Calculated properties

PET-MAD-S 1.6 (machine-learned potential) run on Zn5S3Se2 (R3m), +1% uniaxial strain along [1-100] finished: total energy per atom referenced to zero strain = 0.558 meV per atom, tension-positive uniaxial stress = 0.872 GPa
Tersoff (force field) run on ordered Ge0.75Si0.25 (No. 156), biaxially strained by -0.75% in the (0001) plane finished: total energy per atom referenced to zero strain = 1.504 meV per atom, mean in-plane stress (negative in compression) = -1.484 GPa
PBE+D3(BJ) run on alpha-tin monoxide (No. 129), biaxially strained by +0.8% in the (001) plane finished: total energy per atom referenced to zero strain = 0.864 meV per atom, mean in-plane stress (negative in compression) = 1.256 GPa
PET-OMAD-S (machine-learned potential) run on W7Mo (C2/m), +0.5% biaxial strain in the (001) plane finished: total energy per atom referenced to zero strain = 1.100 meV per atom, mean in-plane stress (negative in compression) = 2.243 GPa
MACE-MPA-0 (machine-learned potential) run on ordered InGa0.5Al0.5O3 (No. 187), ε_[11-20] = +3%, uniaxial finished: total energy per atom referenced to zero strain = 5.221 meV per atom, tension-positive uniaxial stress = 4.746 GPa
MACE-MPA-0 (machine-learned potential) run on Nb2MnSi6 (No. 21), biaxially strained by +3% in the (001) plane finished: total energy per atom referenced to zero strain = 21.26 meV per atom, mean in-plane stress (negative in compression) = 7.714 GPa
GFN1-xTB (tight binding) run on ordered InP0.5As0.5 (No. 115), ε_[001] = +1.5%, uniaxial finished: total energy per atom referenced to zero strain = 0.763 meV per atom, tension-positive uniaxial stress = 0.571 GPa
DFT-PBEsol run on ordered In0.5Ga0.5Se, 2D sheet, biaxially strained in plane by +3% finished: total energy per atom referenced to zero strain = 13.44 meV per atom, mean in-plane 2D stress (positive = tensile) = 2.134 N/m
DFT-PBE run on ordered Sc0.4In0.4Al0.2N (No. 160), biaxially strained by -1.2% in the (0001) plane finished: total energy per atom referenced to zero strain = 4.652 meV per atom, mean in-plane stress (negative in compression) = -5.477 GPa
GFN1-xTB (tight binding) run on Si2CN4 (No. 41), biaxially strained by +2.4% in the (001) plane finished: total energy per atom referenced to zero strain = 16.40 meV per atom, mean in-plane stress (negative in compression) = 7.524 GPa
SevenNet-0+D3(BJ) (machine-learned potential) run on hexagonal BaTiO3 (P63/mmc), +2% uniaxial strain along [0001] finished: total energy per atom referenced to zero strain = 3.889 meV per atom, tension-positive uniaxial stress = 4.667 GPa
GFN1-xTB (tight binding) run on SiSn (Pmma), -3.6% biaxial strain in the (100) plane, other dimensions held finished: total energy per atom referenced to zero strain = 38.70 meV per atom, mean in-plane stress (negative in compression) = -6.822 GPa
DFT-PBE run on ordered Al1.5Ga0.5O3 (No. 8), +4.5% (010) biaxial strain, out-of-plane dimension fixed finished: total energy per atom referenced to zero strain = 49.66 meV per atom, mean in-plane stress (negative in compression) = 15.93 GPa
PET-OMAD-S (machine-learned potential) run on TiGeSi (No. 15), ε_[100] = +0.5%, uniaxial finished: total energy per atom referenced to zero strain = 0.280 meV per atom, tension-positive uniaxial stress = 1.218 GPa
GFN1-xTB (tight binding) run on RuCo3Si8 (No. 65), biaxially strained by -2.25% in the (001) plane finished: total energy per atom referenced to zero strain = 8.761 meV per atom, mean in-plane stress (negative in compression) = -4.458 GPa
r²SCAN+D3(BJ) run on Hf2SSe2Te (P3m1), +2.25% shear strain between [11-20] and [0001] finished: total energy per atom referenced to zero strain = 0.417 meV per atom, shear component of the stress tensor = 0.238 GPa
DFT-r2SCAN run on ordered In0.75Ga0.25Te0.75Se0.25 (No. 71), +2.4% strain along the [100] axis, no transverse cell relaxation (remark: doubtful) finished: total energy per atom referenced to zero strain = 4.299 meV per atom
GFN1-xTB (tight binding) run on Co3NiSi8 (No. 12), biaxially strained by -0.5% in the (001) plane finished: total energy per atom referenced to zero strain = 0.318 meV per atom, mean in-plane stress (negative in compression) = -0.774 GPa
GFN1-xTB (tight binding) run on In4As3P (P-43m), +2.25% uniaxial strain along [001] finished: total energy per atom referenced to zero strain = 1.331 meV per atom, tension-positive uniaxial stress = 0.721 GPa
MACE-MPA-0 (machine-learned potential) run on Pb2TiNbO6 (No. 123), biaxially strained by -2.25% in the (001) plane finished: total energy per atom referenced to zero strain = 12.81 meV per atom, mean in-plane stress (negative in compression) = -7.205 GPa
DFT (LDA) run on Mg2ZnCl6 (No. 12), biaxially strained by +2% in the (100) plane finished: total energy per atom referenced to zero strain = 2.791 meV per atom, mean in-plane stress (negative in compression) = 1.039 GPa
rev-vdW-DF2 run on PtPdSe2S2 (P21), +3% uniaxial strain along [100], other dimensions held finished: total energy per atom referenced to zero strain = 9.149 meV per atom, tension-positive uniaxial stress = 4.664 GPa
DFT-PBEsol run on ordered In0.5Ga0.5P (No. 156), sheared by +1.8% between the [1-100] and [11-20] axes finished: total energy per atom referenced to zero strain = 0.897 meV per atom, shear component of the stress tensor = 0.708 GPa
MACE-MPA-0 (machine-learned potential) run on double perovskite strontium zinc tungstate (No. 14), +2% (001) biaxial strain, out-of-plane dimension fixed finished: total energy per atom referenced to zero strain = 8.448 meV per atom, mean in-plane stress (negative in compression) = 4.853 GPa
MACE-MPA-0 (machine-learned potential) run on ordered Hf0.5Zr0.25Ti0.25O2 (No. 25), +2% (001) biaxial strain, out-of-plane dimension fixed finished: total energy per atom referenced to zero strain = 11.96 meV per atom, mean in-plane stress (negative in compression) = 4.519 GPa
GFN1-xTB (tight binding) run on W3MoSe8 (Imm2), -1.6% biaxial strain in the (010) plane finished: total energy per atom referenced to zero strain = 5.891 meV per atom, mean in-plane stress (negative in compression) = -3.200 GPa
PET-OMat-S+D3(BJ) (machine-learned potential) run on ZnTe (F-43m), +2% biaxial strain in the (111) plane, other dimensions held finished: total energy per atom referenced to zero strain = 7.758 meV per atom, mean in-plane stress (negative in compression) = 2.133 GPa
PET-OMat-S (machine-learned potential) run on BiSb3Te6, 2D sheet, biaxially strained in plane by +1% finished: total energy per atom referenced to zero strain = 1.346 meV per atom, mean in-plane 2D stress (positive = tensile) = 0.636 N/m
DFT-PBEsol run on AgCu2Au (No. 156), +2.4% (10-10) biaxial strain, out-of-plane dimension fixed (remark: doubtful) finished: total energy per atom referenced to zero strain = 12.97 meV per atom, mean in-plane stress (negative in compression) = 6.839 GPa
GFN1-xTB (tight binding) run on aluminum arsenide, +1% (001) biaxial strain, out-of-plane dimension fixed finished: total energy per atom referenced to zero strain = 1.917 meV per atom, mean in-plane stress (negative in compression) = 1.377 GPa
DFT-r2SCAN run on CePdGa6 (P4/mmm), -1% biaxial strain in the (100) plane finished: total energy per atom referenced to zero strain = 1.863 meV per atom, mean in-plane stress (negative in compression) = -1.429 GPa
EAM (force field) run on CuFe2Co2Ni7 (P-4m2), +2.25% shear strain between [110] and [001] finished: total energy per atom referenced to zero strain = 1.995 meV per atom, shear component of the stress tensor = 2.546 GPa